Calculations on orthorhombic SrIn₄PbTe₂ (Cmcm, orthorhombic) with r2SCAN+rVV10, from the Fermi surface yield a direction-averaged plasma frequency of 4.33 eV.

Calculations on hexagonal KZrS₂ (P6₃/mmc, hexagonal) with r2SCAN, from the Fermi surface yield a direction-averaged plasma frequency of 3.62 eV.

With r2SCAN, from the Fermi surface, we obtain for trigonal Ni₂Al (P-3m1, trigonal) a direction-averaged plasma frequency of 5.60 eV.

With r2SCAN, from the Fermi surface, we obtain for orthorhombic MnRhGe (Pnma, orthorhombic) a direction-averaged plasma frequency of 3.08 eV.

Calculations on β-NbPt₃ with r2SCAN, from the Fermi surface yield a direction-averaged plasma frequency of 2.77 eV.

Calculations on RbAu3 (P-62m) with r2SCAN, from the Fermi surface yield a direction-averaged plasma frequency of 6.45 eV.

With r2SCAN, from the Fermi surface, we obtain for tetragonal NaIn₂Sn (P4/mmm, tetragonal) a direction-averaged plasma frequency of 7.89 eV.

With r2SCAN+rVV10, from the Fermi surface, we obtain for tetragonal Y₂Tl₅O₂ (I4/mmm, tetragonal) a direction-averaged plasma frequency of 5.04 eV.

Calculations on orthorhombic Y₄ScGaGe₂ (Cmcm, orthorhombic) with r2SCAN, from the Fermi surface yield a direction-averaged plasma frequency of 0.98 eV.

Calculations on hexagonal Zr₇Rh₃ (P6₃mc, hexagonal) with r2SCAN, from the Fermi surface yield a direction-averaged plasma frequency of 1.74 eV.

With r2SCAN, from the Fermi surface, we obtain for orthorhombic Ba₆AlSi₅ (Amm2, orthorhombic) a direction-averaged plasma frequency of 1.95 eV.

Calculations on hexagonal Pa₁₄Ni₈Cu₄₂Al (P-6, hexagonal) with r2SCAN, from the Fermi surface yield a direction-averaged plasma frequency of 0.91 eV.